compound & symmetry & theory & remark & enthalpy of formation [eV per atom] \\
\hline
niobium tungsten molybdenum silicide NbWMo₂Si₈ & Pmmm & optB88-vdW & - & -0.23 \\
GaAlInBP₄ & Pm & r2SCAN & - & -0.29 \\
titanium germanide Ti₃Ge & Pm3̄m & PET-MAD-S 1.6 (machine-learned potential) & - & -0.48 \\
LuSeF & P6₃/mmc & r2SCAN & - & -3.03 \\
Ta-W-Mo compound Ta₄W₂Mo₃ & P3̄m1 & PET-MAD-S 1.6 (machine-learned potential) & - & -0.12 \\
BeCdSn₂SbAs₃ & Cm & HSE06 & doubtful: it includes the strain energy of another functional's geometry & -0.17 \\
AgZnSH & R3̄m & optB88-vdW & - & -0.15 \\
ZrPtSSe₃ & Pm & rVV10 & - & -0.83 \\